Computed values

- PdPt₃In₄ [No. 229], ε_[110] = -0.75%, uniaxial: CHGNet 0.3.0 (machine-learned potential) volume 18.2 Å³ per atom
- CoAgSn₆ [No. 148]: GGA-PBEsol volume 23.6 Å³ per atom